- RhAl (space group Pm-3m), free-standing 1.89 nm thick (110) film, 9 atomic layers, 300 K, current along [1-10]: r2SCAN (remark: not checked against measurements) ballistic conductance per width (Fermi level shifted by -0.2 eV) 8.58 G₀/nm, ballistic conductance per width (Fermi level shifted by -0.1 eV) 7.99 G₀/nm, ballistic conductance per width (Fermi level shifted by +0.1 eV) 8.83 G₀/nm, ballistic conductance per width (Fermi level shifted by +0.2 eV) 10.2 G₀/nm
- indium gallium zinc oxide (ZnInGaO4) (space group R3m), arsenic replacing zinc (As_Zn): r2SCAN (remark: this charge state isn't settled) Bader charge of the As atom (defect charge +3) 2.81 e, Bader charge of the As atom (defect charge +1) 1.80 e
- BF3 adsorbed on amorphous SiO2 with 4.1 Si-CH3 per nm², coverage 0.69 per nm², intact: r2SCAN+rVV10 (remark: not checked against measurements; one small patch, and a learned potential made the glass; at best metastable, as a reacted form is lower in r2SCAN+rVV10) adsorption energy (negative if bound) -0.45 eV
- bare Ru(0001) slab, HfCl4 adsorbed on a full inhibitor layer of 2,2,6,6-tetramethyl-3,5-heptanedione (enol) (bound by Hthd → C11H19O2* + ½ H2; 1.9 per nm²), less one molecule per cell,, surface cell area 1.57 nm², p = 10 Pa: transition-state theory on optB88-vdW//r2SCAN+rVV10 (remark: not checked against measurements; with estimated vibrations) log10 of the equilibrium fractional coverage by the intact molecule, ignoring reactions (250 °C) 0.0
- 2H-molybdenum diselenide, fluorine replacing selenium (F_Se), atoms exchanged with reservoirs of the pure elements: r2SCAN+rVV10 with HSE06 band edges (remark: not checked against measurements) formation energy with Fermi level in mid gap -0.84 eV, most stable charge with Fermi level in mid gap 1 e
- free-standing (110) film of 3 cation layers cut from zinc blende (F-43m) GaN, indexed with a = 4.5 Å, b = 4.5 Å, c = 4.5 Å, no adsorbates: r2SCAN on r2SCAN+rVV10 geometries (remark: not checked against measurements) surface energy (mean of both faces) 2.10 J/m2, energy relative to the bulk wurtzite (P63mc) phase 1266.5 meV per cation, energy of the crystal that it was cut from relative to the bulk wurtzite (P63mc) phase 13.8 meV per cation, magnitude of the difference between its faces' vacuum levels 0.00 eV
- T-phase (P42/nmc) ZrO2 (112) film with 8 layers of metal ions and vacuum on both sides, Miller indices referred to a 3.6 × 3.6 × 5.2 Å cell, under -3% biaxial strain, clean surfaces: HSE06 on r2SCAN+rVV10 geometries (remark: not checked against measurements; it may have no barrier to the lower form; only metastable; the k-mesh can miss a band edge) electron affinity (from the bulk band edge, mean of both faces) 2.13 eV
- beta-gallia, hydrogen–oxygen defect pair (H_i–O_i), charge +1, at a 3-fold site of O, C1 symmetry, local vibrational mode: the highest of 4, mainly a stretch of O-H: PBEsol at r2SCAN's lattice (remark: rough, as the stretch pulls hard on its neighbours) harmonic wavenumber (80-site cell, one k-point) 2470 cm-1
- iridium monosilicide (IrSi) (space group Pnma), interstitial iridium (Ir_i): PBEsol + transition-state theory with r2SCAN vibrations (remark: the same calculation in r2SCAN missed its lab check on diffusion in compounds; the perfect crystal would probably distort at 0 K; the crystal distorts easily, so it may depend on the cell) log10 of the defect's own diffusion coefficient in cm²/s at 300 °C (along b) -18.5
- electron-impact dissociative attachment of SiH(SH) gas forming Si(SH) and H⁻: CCSD(T)//ωB97X-D3(BJ) (remark: not checked against measurements) thermochemical threshold energy at 0 K 2.46 eV
- otherwise hydrogen-terminated Si(110) surface, reaction Si2H6(g) → SiH3* + SiH3* (dissociative adsorption) at two bonded surface atoms (bare Si and bare Si), lateral cell area of 1.25 nm²: HSE06-D3(BJ)//r2SCAN+rVV10 with a ωB97M-V cluster correction (remark: r2SCAN+rVV10 missed its lab check on barriers) activation barrier (from the adsorbed state) 0.58 eV, transition-state energy (relative to the separated reactants) 0.04 eV, reverse barrier 2.70 eV, overall barrier (largest rise from any state to a later one) 0.58 eV
- hydrogenated amorphous carbon (a-C:H) with 36% H (modelled as C96H54), one He atom, at one cell's bottleneck, centred 1.75 Å from the nearest atom of the undisturbed glass, closest contact He to H 1.84 Å, at the transition state: r2SCAN+rVV10 (remark: the glass is a bond-switching model) Bader charge of He -0.02 e, largest displacement of an atom of the glass 0.10 Å, strain energy of the glass 0.03 eV
- gas-phase ion-pair formation e⁻ + Zr(NEtMe) → Zr⁻ + NEtMe⁺ (rearranged) + e⁻: CCSD(T)//ωB97X-D3(BJ) (remark: not checked against measurements; a ground state's spin is unsure; an atom's spin-orbit lowering may be too small) thermochemical threshold energy at 0 K 8.52 eV
- gaseous TiMe2: r2SCAN-D4//PBE0-D3(BJ) energy of the broken-symmetry singlet relative to the triplet 33.8 kJ/mol
- amorphous indium gallium zinc oxide with an atomic ratio of In:Ga:Zn = 2:1:3, O atom (neighbours Ga at 1.86 Å (which has 3 O), Zn at 2.02 Å (5 O), In at 2.39 Å (6 O), In at 2.41 Å (6 O); 2.91 Å from the defect) at an O vacancy (charge +1; the missing O was bonded to 1 In, 1 Ga and 2 Zn; nearest metals Ga at 1.8 Å, Zn at 2.2 Å, Zn at 2.3 Å, In at 2.5 Å and Zn at 3.5 Å): HSE06 on r2SCAN geometries (remark: not checked against measurements; a learned potential made the glass; this form is never the stable one in HSE06) isotropic ¹⁷O hyperfine coupling -37.0 MHz, principal ¹⁷O hyperfine value (smallest in size) -25.7 MHz, principal ¹⁷O hyperfine value (middle in size) -25.9 MHz, principal ¹⁷O hyperfine value (largest in size) -59.2 MHz
- amorphous indium gallium zinc oxide with an atomic ratio of In:Ga:Zn = 3:1:1, Zn atom (bonded to 6 O; to 5 O without the defect; 3.15 Å from the defect) at an O vacancy holding one H (charge -1; as H on metal; the missing O was bonded to 2 In and 1 Zn; nearest metals In at 1.6 Å, In at 2.1 Å, In at 2.2 Å, Zn at 2.6 Å and Zn at 3.1 Å): HSE06 on r2SCAN geometries (remark: such values missed their lab check; a learned potential made the glass; it may ionize in a larger cell; metals trap two of the electrons, and in HSE06 such forms are almost never as stable as charge +1) quadrupole coupling C_Q of ⁶⁷Zn -12.3 MHz